* Tb₂Ta₃Si₄ (space group P2₁/c, No. 14): r2SCAN (remark: metallic, and in good metals electrons carry most of the heat) Debye sound velocity 3.60 km/s, maximum sound velocity over all directions 5.66 km/s, minimum sound velocity over all directions 3.03 km/s, polycrystalline specific acoustic impedance ρv_L 55.0 MRayl, Cahill's glass limit of the phonon thermal conductivity at 300 K 0.88 W m⁻¹ K⁻¹